Ag₂B₂Te₃Se in C2 was studied in HSE06 hybrid DFT (remark: doubtful: the cell and its end members may not have kept one structure), where its ΔE_mix vs. I-42d AgBSe₂ and I-42d AgBTe₂ equals 9.468 meV per atom.
Within optB88-vdW, Ag₂B₂TeSe₃ in C2 (remark: doubtful: it includes the strain energy of another functional's geometry) is found to have a ΔE_mix vs. I-42d AgBSe₂ and I-42d AgBTe₂ of 4.662 meV per atom.